DFT results

rev-vdW-DF2 gives the reaction Ru(Me-amd)2* + H* → Ru(Me-amd)* + HMe-amd* on Ru(10-11) (HMe-amd: N,N'-dimethylacetamidine, Me-amd: N,N'-dimethylacetamidinate) (remark: this method puts whole depositions too far uphill) a reaction energy at infinite separation of the adsorbed species of 0.53 eV.